Simulation summary

With r2SCAN+rVV10, we obtain for Cr2SiBi (P-1, no. 2) (remark: the magnetic order is undecided) a highest magnetic moment on any atom of 3.12 μ_B, a saturation magnetisation μ_0M_s of 0.01 T, a spin polarization ratio at the Fermi energy (absolute value) of 1 % and an energy of the lowest non-ferromagnetic order relative to the ferromagnetic state of -230 meV per magnetic atom.
Calculations on WMn2Al2Si4 (I4/mmm, no. 139) (double counting: fixed, bands: pbesol, kelvin: 600) with PBEsol+DMFT at 600 K with a fixed double counting, paramagnetic yield a DMFT spectral gap in the paramagnetic state of 0.0 eV, a correlation-induced mass enhancement calculated with DMFT of 1.43, a γ per formula unit (DMFT) of 9.7 mJ/(mol K²), a long-time μ_loc (DMFT) of 0.27 μ_B and a largest equal-time local moment along one axis in DMFT of 1.80 μ_B.
Calculations on Ta6C5 (C2/m) with r2SCAN meta-GGA yield a mass per unit volume of 14.45 g/cc, an energy relative to the most stable decomposition products of -11 meV/atom, a cohesive energy E_c of 8.52 eV atom⁻¹ and a DOS(E_F) of 0.30 per eV per atom.
Calculations on BaW2P2Se2 (Pmm2, no. 25) with r2SCAN+rVV10 yield an average volume per atom of 22.5 Å³ per atom.
Calculations on CaHf2O5 (P21/c) with HSE06 hybrid DFT yield a calculated E_gap of 5.38 eV.
With r2SCAN meta-GGA, we obtain for Ga2GeO5 (P2/m, no. 10) an average volume per atom of 10.5 Å³ per atom.
With r2SCAN+U, we obtain for RbFeRh2O6 (R-3, no. 148) an average volume per atom of 16.1 Å³ per atom.
With r2SCAN meta-GGA, we obtain for the (110) surface of ZnGe4(NH3)2S9 (I212121) a surface energy per unit area of 0.13 J/m².
Calculations on BiGaTiS5 (P3, no. 143) with r2SCAN+rVV10 yield an energy relative to the most stable decomposition products of 49 meV/atom.
With r2SCAN+rVV10, we obtain for YHfSnN3 (P21/m, no. 11) a magnetic moment per atom of 0.00 Bohr magnetons per atom.
With HSE06 hybrid DFT, we obtain for LaTi6O12 (C2/m) a highest magnetic moment on any atom of 0.62 μ_B, a saturation magnetisation μ_0M_s of 0.05 T and an energy of the lowest non-ferromagnetic order relative to the ferromagnetic state of -18 meV per magnetic atom.
With r2SCAN meta-GGA, we obtain for Sr2AgF7 (C2/c) a formation enthalpy of -3.03 eV atom⁻¹.
With HSE06+D3, we obtain for BiSbS3 (Pnma) a calculated E_gap of 1.61 eV.
Calculations on Ti6CuGa (F4132, no. 210) with r2SCAN meta-GGA (remark: the magnetic order is undecided) yield a magnetic moment per atom of 0.07 Bohr magnetons per atom.
Calculations on V7Tc7Ni3Al4B14 (Amm2) (no spin) with r2SCAN meta-GGA yield a mass per unit volume of 7.06 g/cc, a cohesive energy E_c of 6.14 eV atom⁻¹ and a DOS(E_F) of 0.452 per eV per atom.
Calculations on Zn4TiO5 (P-1, no. 2) with r2SCAN+U yield an average volume per atom of 11.5 Å³ per atom.